formula & method & remark & result \\
\hline
Lu (0001)/YVO$_{4}$ (100) interface & r²SCAN+rVV10 with HSE06 band edges & this method failed a lab check: a barrier's change between two metals on one substrate & electron barrier height 0.29 eV; hole barrier height 4.16 eV \\
Os contact on BeTe (001) & r²SCAN with HSE06 band edges & this method failed a lab check: a barrier's change between two contacts on one III–V crystal; this method failed a lab check: a barrier's change between two nitrides or other such compounds on Si or Ge & electron barrier height 2.20 eV; hole barrier height 0.20 eV \\
WC contact on InP (001) & r²SCAN with HSE06 band edges & this method failed a lab check: a barrier's change between two contacts on one III–V crystal; this method failed a lab check: a barrier's change between two nitrides or other such compounds on Si or Ge & electron barrier height 0.54 eV; hole barrier height 0.79 eV \\
NbC contact on β-Ga$_{2}$O$_{3}$ (100) & r²SCAN with HSE06 band edges & this method failed its lab check & electron barrier height 0.07 eV; hole barrier height 4.11 eV \\
P63/mmc Ti2InN(0001) on C2/m BaBiO3(001) & r²SCAN+rVV10 with HSE06 band edges & this method failed a lab check: a barrier's change between two metals on one substrate & electron barrier height 0.15 eV; hole barrier height 0.44 eV \\
a-Hf$_{0.7}$Lu$_{0.3}$O$_{1.85}$/1L-MoSe$_{2}$ stack & r²SCAN with hybrid band edges & a learned potential made the glass; this method failed its lab check & conduction band step from MoSe$_{2}$ to Hf$_{0.7}$Lu$_{0.3}$O$_{1.85}$ 2.20 eV; valence band step from Hf$_{0.7}$Lu$_{0.3}$O$_{1.85}$ to MoSe$_{2}$ 2.101 eV \\
Os contact on BAs (001) & r²SCAN with HSE06 band edges & this method failed a lab check: a barrier's change between two contacts on one III–V crystal; this method failed a lab check: a barrier's change between two nitrides or other such compounds on Si or Ge & electron barrier height 1.18 eV; hole barrier height 0.58 eV \\
Zr$_{3}$Ir contact on GaN (000$\bar{1}$) & r²SCAN with HSE06 band edges & this method failed its lab check & electron barrier height 0.67 eV; hole barrier height 2.49 eV \\